DFT results

According to r2SCAN+rVV10, KZnScTe₃(130) surface (Cmcm, #63) has a surface energy per unit area of 0.40 J/m2.
According to DFT-r2SCAN, Ni₃PdSi₄(016) surface (P2₁/m, #11) (spin-restricted) has a surface energy per unit area of 1.66 J/m2.
According to DFT (LDA), SrLaNi₈B₂(112̄2) surface (P6/mmm, #191) (spin-restricted) has a surface energy per unit area of 1.96 J/m2.
According to r2SCAN+rVV10, Sc₄GaS₂(131) surface (Cmcm, #63) has a surface energy per unit area of 1.31 J/m2.
According to DFT-PBEsol, Nb₅Si₃(310) surface (I4/mcm, #140) has a surface energy per unit area of 2.70 J/m2.
According to r2SCAN+rVV10, SrPd₃In₂(202̄1) surface (P6/mmm, #191) has a surface energy per unit area of 1.23 J/m2.
According to DFT-r2SCAN, CaHgCd₂(041) surface (Cmcm, #63) has a surface energy per unit area of 0.63 J/m2.
According to DFT-r2SCAN, the (106) surface of RuZn8Si7Sb16 (I-4) (remark: may be polar) has a surface energy per unit area of 0.66 J/m2.
According to DFT-r2SCAN, TiGaSi(010) surface (Cmcm, #63) has a surface energy per unit area of 1.46 J/m2.
According to DFT-r2SCAN, the (010) surface of Nb48Si15P (P1) has a surface energy per unit area of 2.55 J/m2.
According to r2SCAN+rVV10, SbSeI(101) surface (Pnma, #62) has a surface energy per unit area of 0.20 J/m2.
According to r2SCAN+rVV10, SbPS₄(001) surface (P1̄, #2) has a surface energy per unit area of 0.12 J/m2.